DFT results

compound	symmetry	system	theory	remark	surface energy σ [J/m2]
LiZr2O3	P6_3/mcm	(11-22) face	DFT-r2SCAN	-	1.65
ReTe3	Im-3	(310) surface	r2SCAN+rVV10	perhaps lowered by a distortion	0.57
NiAl7	Fm-3m	(111) face, spin-unpolarized	DFT-r2SCAN	-	0.91
Mg11Zn4VSe16	I4/mmm	(001) surface	DFT-r2SCAN	-	0.41
TlV3O6	P2_1/m	(001) face	DFT-r2SCAN	-	0.10
SrTi3O7	P2_1/m	(010) face	DFT-r2SCAN	-	0.99
PbGe51	P1	(111) face	DFT-r2SCAN	may be polar	1.02
Cu2NiSi	P-3m1	(10-12) face, spin-unpolarized	DFT-r2SCAN	-	0.86
Bi12PdTa2WO28	P1	(011) surface	DFT-r2SCAN	may be polar	0.60
BiSbS3	R3m	(0001) face	r2SCAN+rVV10	-	0.15
SrSnS2	R-3m	(0001) face	DFT-r2SCAN	may be polar	1.73
Zr5Al2C3	R-3m	(10-11) face	DFT-r2SCAN	-	2.01